alpha-Ga2O3 (R-3c), interstitial Ag; r²SCAN (remark: the guest may have taken a host atom's site); Q_Bader(Ag), q = +5: 1.50 e
rock-salt PbSe (Fm-3m), Ag on Pb's site; r2SCAN+rVV10; Q_Bader(Ag), q = -1: 0.39 e